* single Y adatom on clean GaN(10-10): r²SCAN+rVV10 (remark: this method missed its lab check on metal adatoms; the adatom is metastable, as it's lower once it enters or rearranges the surface) E_ads (vs. isolated atom, negative = bound) -5.009 eV
* polar orthorhombic (Pca21) ZrO2, (011) film at +3% biaxial strain, uniform polarization reversal through the tetragonal structure: HSE06 on r²SCAN+rVV10 geometries (remark: not checked against measurements; the tetragonal structure is distorted) ΔEsw (switching barrier) 33.2 meV per formula unit
* α-cristobalite SiO2(101) surface with 4.9 single silanol groups per nm², band of the bend of OH bonded to Si (mixed with the Si-O stretch of OH bonded to Si; motion of the slab's own bonds; 3 modes per cell) at the reacting site before the step O-H* + Hf(OMe)4 → O-Hf(OMe)3* + MeOH, 1.6 nm² cell: DFT (PBEsol) (remark: such values missed their lab check in r2SCAN+rVV10) intensity-weighted harmonic frequency ΣI_iω_i/ΣI_i 992 1/cm
* pristine (111) facet of Pt, ordered monolayer of the amine C6H7N (R-NH2 → RNH2*, R = phenyl): BEEF-vdW on rev-vdW-DF2 geometries (remark: not checked against measurements; a small difference, which magnifies errors; at one density or more, not every molecule is bonded to the surface) incremental reaction energy per added molecule (3.75 → 4.28 nm⁻², negative if exothermic) -1.3 eV, incremental reaction energy per added molecule (4.28 → 5.00 nm⁻², negative if exothermic) 0.6 eV
* gaseous Al(Me-amd), name: (N,N'-dimethylacetamidinato)aluminium: G0W0@ωB97X-D3(BJ)//ωB97X-D3(BJ) (remark: not checked against measurements) BE of occupied level 14 (levels counted from the highest, degeneracies grouped) 21.4 eV, BE of occupied level 15 (levels counted from the highest, degeneracies grouped) 23.3 eV, BE of occupied level 16 (levels counted from the highest, degeneracies grouped) 24.1 eV, BE of occupied level 17 (levels counted from the highest, degeneracies grouped) 26.7 eV, BE of occupied level 18 (levels counted from the highest, degeneracies grouped) 29.5 eV
* BN [F-43m, no. 216], beryllium replacing boron next to beryllium replacing boron, charge -1, spin 1/2, about C2v symmetry, nucleus: N with 4 B at 1.56 to 1.58 Å, 5.11 Å from the atom with the most spin, mean of 2 alike: r²SCAN on HSE06 geometries (remark: in a test radical the isotropic part was over 25% off the all-electron value) ¹⁴N Fermi contact hyperfine constant 2.29 MHz, nitrogen-14 anisotropic hyperfine parameter (A∥ − a)/2 1.34 MHz
* HfZrO4 [Pc, no. 7], gallium replacing hafnium next to lanthanum replacing zirconium, polar orthorhombic phase, Hf and Zr in alternate (001) planes, charge -1, spin 1/2, about C1 symmetry, nucleus: O with 1 Hf at 2.12 Å, 1 O at 2.13 Å and 2 Zr at 2.15 to 2.19 Å, with the most spin: r²SCAN on HSE06 geometries (remark: this charge is never the stable one; in a test radical the isotropic part was over 25% off the all-electron value) isotropic ¹⁷O hyperfine constant A_iso -90.0 MHz, ¹⁷O dipolar hyperfine coupling T (A∥ = a_iso + 2T) -79.0 MHz
* monoclinic HfO2 [P2_1/c, no. 14], magnesium replacing hafnium next to tungsten replacing hafnium, in its lowest form at each charge: HSE06 hybrid DFT (remark: not checked against measurements) lowest eigenvalue of the elastic dipole tensor in charge state 0 (positive for lattice expansion) -11.3 eV, intermediate principal elastic dipole component, charge 0 (sign convention: positive = expansive) -7.5 eV, largest eigenvalue of the defect force-dipole tensor at charge 0 (positive when the defect expands the lattice) -6.3 eV
* pristine tantalum (110) substrate, C atom (in C3H9Si; bonded to 3 H and Si) of the adsorbed product of the step SiHMe3 → SiMe3* + H*, coverage 0.81 per nm²: PBEsol ΔSCF on r²SCAN+rVV10 geometries (remark: its lab check passed, but had no case like this; the product may have lower forms) C 1s binding energy (referenced to the Fermi level, calibrated to one measured line) 283.87 eV
* zincblende GaP [F-43m, no. 216], nitrogen replacing phosphorus next to silicon replacing gallium, charge 0, C3v symmetry, atom: the defect's Si, with 1 N and 3 P as neighbours: r2SCAN meta-GGA ωE (stiffest axis, all other atoms clamped) 385 1/cm, Einstein-oscillator wavenumber ν̃_E for one atom vibrating along its second-stiffest axis in an otherwise rigid lattice 337 1/cm, lowest vibrational wavenumber from the single-atom partial Hessian (all other atoms frozen) 337 1/cm
* 4H-SiC [P63mc], Ta on C's site, 4H polytype, quasi-cubic (k) C site, charge +1, Ta relaxed off the site: HSE06 (partly with r²SCAN force constants) + T-matrix (remark: not checked against measurements; the defect's scattering is probably a little low; a charged defect's resonance can depend on the cell's size; from a small supercell, whose images affect the defect strongly) minimum resonant phonon-scattering frequency, sharp or broad, from the phase shifts δ(ω) 3.5 THz
* model 2 of the amorphous SiO2/amorphous InGaZnO4 heterostructure, added Cu atom (bonded to 2 O at 1.82 to 1.87 Å and 1 H at 2.04 Å; 4.7 Å into the amorphous InGaZnO4 from the interface) at Cu on Ga's site with added H (charge -1; 3.7 Å into the amorphous InGaZnO4 from the interface) in a stack: HSE06 hybrid DFT (remark: one small model of the interface; includes a wider rearrangement of the stack; a lower structure may be missing) ground-state Cu partial charge from intrinsic atomic orbitals 0.73 e